Simulation summary

We ran the study of a defect (r²SCAN+rVV10, against HSE06's band edges) on interstitial H in trigonal Cs₂F₆Te (P31c, #159) and found that its E_f(defect) at EF = (EV + EC)/2 for the most favorable chemical potentials is 0.75 eV.
When K replacing Ba in cubic Ba₂O₆RhTa (Fm-3m, #225) is calculated with the study of a defect (r²SCAN, against HSE06's band edges, with one trapped carrier's self-interaction removed), the E_f(defect) at EF = (EV + EC)/2 for the most favorable chemical potentials is -0.09 eV, the peak position of the acceptor luminescence band is 2.10 eV and the classical capture barrier is 1.97 eV.